Calculated properties

## Ca2ZnO3 (Cmc21)
r²SCAN results
largest component of the Pockels tensor: 2.64 pm/V
maximum n³r: 16.8 pm/V
maximum electro-optic figure of merit n³r/ε (ε along the field): 1.23 pm/V

## Sr$_{9}$As$_{4}$S$_{15}$ (R3m)
r²SCAN and r²SCAN+rVV10 results
largest component of the Pockels tensor: 6.77 pm/V
maximum n³r: 75.9 pm/V
maximum electro-optic figure of merit n³r/ε (ε along the field): 7.63 pm/V

## V$_{2}$YLaO$_{8}$ (I$\bar{4}$m2)
r²SCAN results
largest component of the Pockels tensor: 0.74 pm/V
maximum n³r: 5.26 pm/V
maximum electro-optic figure of merit n³r/ε (ε along the field): 0.38 pm/V

## zinc nitride fluoride (Pna2$_{1}$)
r²SCAN results
largest component of the Pockels tensor: 1.56 pm/V
maximum n³r: 9.93 pm/V
maximum electro-optic figure of merit n³r/ε (ε along the field): 1.14 pm/V

## Ga$_{2}$MgSiAs$_{4}$ (I$\bar{4}$2m)
r²SCAN results
largest component of the Pockels tensor: 3.24 pm/V
maximum n³r: 107 pm/V
maximum electro-optic figure of merit n³r/ε (ε along the field): 8.60 pm/V

## Ga$_{3}$AsS$_{3}$ (Cm)
r²SCAN results
largest component of the Pockels tensor: 3.58 pm/V
maximum n³r: 58.3 pm/V
maximum electro-optic figure of merit n³r/ε (ε along the field): 6.38 pm/V

## In$_{3}$BiS$_{4}$ (Cc)
r²SCAN and r²SCAN+rVV10 results
largest component of the Pockels tensor: 7.79 pm/V
maximum n³r: 229 pm/V
maximum electro-optic figure of merit n³r/ε (ε along the field): 14.6 pm/V

## CdZn3Se4 (Amm2)
r²SCAN and r²SCAN+rVV10 results
largest component of the Pockels tensor: 3.19 pm/V
maximum n³r: 52.5 pm/V
maximum electro-optic figure of merit n³r/ε (ε along the field): 5.48 pm/V

## Ti2Sn3O10 (Cmm2)
r²SCAN results
largest component of the Pockels tensor: 4.93 pm/V
maximum n³r: 56.2 pm/V
maximum electro-optic figure of merit n³r/ε (ε along the field): 0.60 pm/V

## Be$_{2}$ZnSe$_{3}$ (Cc)
r²SCAN results
largest component of the Pockels tensor: 0.67 pm/V
maximum n³r: 9.41 pm/V
maximum electro-optic figure of merit n³r/ε (ε along the field): 1.14 pm/V

## Tl$_{3}$SbS$_{3}$ (R3m)
r²SCAN and r²SCAN+rVV10 results
largest component of the Pockels tensor: 2.11 pm/V
maximum n³r: 56.4 pm/V
maximum electro-optic figure of merit n³r/ε (ε along the field): 2.43 pm/V

## Ba2YGaS5 (Cmc21)
r²SCAN and r²SCAN+rVV10 results
largest component of the Pockels tensor: 2.23 pm/V
maximum n³r: 24.7 pm/V
maximum electro-optic figure of merit n³r/ε (ε along the field): 2.17 pm/V